First-principles data

(001)-oriented CoFe surface [Imma], 15.9 Å thick layer; DFT (PBEsol); magnetic moment: 2.19 μB per atom
rutile VO2; vdW-DF; magnetic moment: 0.33 μB per atom
(101)-oriented Fe2B surface [I4/mcm], 8.0 Å thick layer; DFT (PBEsol); magnetic moment: 1.25 μB per atom
MnGa, (110) film, film thickness ~9 Å, {100}-oriented with respect to the parent cubic axes, Pt in place of the outermost Ga; DFT (PBEsol); magnetic moment: 1.50 μB per atom
(001)-oriented rock-salt HoBi surface, 6.3 Å thick layer; PBE+U (remark: doubtful: the cell isn't fully relaxed); magnetic moment: 1.95 μB per atom
bcc Fe [Im-3m], (110) surface, 9.9 Å film; DFT (PBEsol); magnetic moment: 2.27 μB per atom
MnPTe3, sheet; DFT (LDA); magnetic moment: 0.84 μB per atom
VCoPd3Ni3 [P-4m2]; DFT (PBEsol); magnetic moment: 0.40 μB per atom